{"compound": "Sc2MgAg", "space_group": "P4/mmm", "method": "r2SCAN meta-GGA", "nearest neighbours (Sc–Ag) [Å]": 3.02, "nearest neighbours (Sc–Mg) [Å]": 3.02}
{"compound": "monoclinic MoNbAs₄", "space_group": "No. 8", "method": "r2SCAN meta-GGA", "nearest neighbours (As–As) [Å]": 2.47, "nearest neighbours (Mo–As) [Å]": 2.59, "nearest neighbours (Nb–As) [Å]": 2.66}
{"compound": "orthorhombic NiMnP", "space_group": "No. 62", "method": "r2SCAN meta-GGA", "nearest neighbours (Ni–P) [Å]": 2.23, "nearest neighbours (Mn–P) [Å]": 2.46}
{"compound": "orthorhombic Ti₂La₃O₇", "space_group": "No. 69", "method": "r²SCAN+U", "nearest neighbours (Ti–O) [Å]": 1.98, "nearest neighbours (La–O) [Å]": 2.32}
{"compound": "CsCeS3", "space_group": "C2/m", "method": "r²SCAN+rVV10", "nearest neighbours (S–S) [Å]": 2.05, "nearest neighbours (Ce–S) [Å]": 2.70, "nearest neighbours (Cs–S) [Å]": 3.37}
{"compound": "SrAgGa4", "space_group": "Cmcm", "method": "r2SCAN meta-GGA", "nearest neighbours (Ag–Ga) [Å]": 2.60, "nearest neighbours (Ga–Ga) [Å]": 2.64, "nearest neighbours (Sr–Ga) [Å]": 3.03}
{"compound": "La2Sc2CSb2", "space_group": "I4/mmm", "method": "r2SCAN meta-GGA", "nearest neighbours (Sc–C) [Å]": 2.30, "nearest neighbours (La–C) [Å]": 2.69, "nearest neighbours (Sc–Sb) [Å]": 3.12}
{"compound": "tetragonal ZnRh₄Ti₃", "space_group": "No. 123", "method": "r2SCAN meta-GGA", "nearest neighbours (Ti–Rh) [Å]": 2.64, "nearest neighbours (Rh–Zn) [Å]": 2.66}
{"compound": "SrNiF5", "space_group": "P212121", "method": "r²SCAN+U", "nearest neighbours (Ni–F) [Å]": 1.79, "nearest neighbours (Sr–F) [Å]": 2.42}
{"compound": "hexagonal Au₂NiZr₆", "space_group": "No. 189", "method": "r2SCAN meta-GGA", "nearest neighbours (Zr–Ni) [Å]": 2.57, "nearest neighbours (Zr–Au) [Å]": 2.94}
{"compound": "monoclinic TaSn₂Na₃Se₆", "space_group": "No. 12", "method": "r²SCAN+rVV10", "nearest neighbours (Ta–Se) [Å]": 2.60, "nearest neighbours (Sn–Se) [Å]": 2.90, "nearest neighbours (Na–Se) [Å]": 2.91}
{"compound": "orthorhombic GaAuY", "space_group": "No. 62", "method": "r2SCAN meta-GGA", "nearest neighbours (Au–Ga) [Å]": 2.59, "nearest neighbours (Y–Ga) [Å]": 3.07}
{"compound": "monoclinic PuCuKSe₂S", "space_group": "No. 11", "method": "r²SCAN+rVV10", "nearest neighbours (Cu–Se) [Å]": 2.45, "nearest neighbours (Pu–S) [Å]": 2.74, "nearest neighbours (K–S) [Å]": 3.23}
{"compound": "Cu2ZrTeSeS", "space_group": "C2/m", "method": "r2SCAN meta-GGA", "nearest neighbours (Cu–S) [Å]": 2.35, "nearest neighbours (Cu–Se) [Å]": 2.43, "nearest neighbours (Zr–S) [Å]": 2.52, "nearest neighbours (Cu–Te) [Å]": 2.57}
{"compound": "monoclinic Sn₄Pd₂Rh", "space_group": "No. 12", "method": "r2SCAN meta-GGA", "nearest neighbours (Rh–Sn) [Å]": 2.66, "nearest neighbours (Pd–Sn) [Å]": 2.70}
{"compound": "ErWO4Cl", "space_group": "C2/m", "method": "r2SCAN meta-GGA", "nearest neighbours (W–O) [Å]": 1.75, "nearest neighbours (Er–O) [Å]": 2.25, "nearest neighbours (Er–Cl) [Å]": 2.69}
{"compound": "tetragonal SnZrSc₂B", "space_group": "No. 123", "method": "r2SCAN meta-GGA", "nearest neighbours (Sc–B) [Å]": 2.31, "nearest neighbours (Zr–B) [Å]": 2.33, "nearest neighbours (Zr–Sn) [Å]": 3.27}
{"compound": "orthorhombic Al₆Ba₂O₁₁", "space_group": "No. 58", "method": "r2SCAN meta-GGA", "nearest neighbours (Al–O) [Å]": 1.74, "nearest neighbours (Ba–O) [Å]": 2.59}
{"compound": "monoclinic SnZnCa₂", "space_group": "No. 11", "method": "r2SCAN meta-GGA", "nearest neighbours (Zn–Sn) [Å]": 2.86, "nearest neighbours (Ca–Zn) [Å]": 3.15}
{"compound": "orthorhombic Ag₃SiTe₄", "space_group": "No. 31", "method": "r²SCAN+rVV10", "nearest neighbours (Si–Te) [Å]": 2.52, "nearest neighbours (Ag–Te) [Å]": 2.74}
{"compound": "triclinic SrMgSnP₂O₈", "space_group": "No. 2", "method": "r2SCAN meta-GGA", "nearest neighbours (P–O) [Å]": 1.51, "nearest neighbours (Mg–O) [Å]": 1.92, "nearest neighbours (Sn–O) [Å]": 2.09, "nearest neighbours (Sr–O) [Å]": 2.50}
{"compound": "tetragonal Ni₃MnLa₂As₄", "space_group": "No. 115", "method": "r2SCAN meta-GGA", "nearest neighbours (Ni–As) [Å]": 2.38, "nearest neighbours (Mn–As) [Å]": 2.52, "nearest neighbours (La–As) [Å]": 3.17}
{"compound": "PtInSi", "space_group": "P4/nmm", "method": "r2SCAN meta-GGA", "nearest neighbours (Pt–Si) [Å]": 2.45, "nearest neighbours (Pt–In) [Å]": 2.83}
{"compound": "C10H7Cu3I2N2S", "space_group": "C2/m", "method": "r²SCAN+rVV10", "nearest neighbours (C–H) [Å]": 1.08, "nearest neighbours (C–N) [Å]": 1.34, "nearest neighbours (C–C) [Å]": 1.39, "nearest neighbours (C–S) [Å]": 1.73, "nearest neighbours (Cu–N) [Å]": 1.94, "nearest neighbours (Cu–Cu) [Å]": 2.56}